First-principles data

Calculations on PtPd2Al (space group P4/mmm, #123) (in the unit cell of PtPd2In) with GGA-PBEsol yield a Θ_D (elastic) of 278.9 K.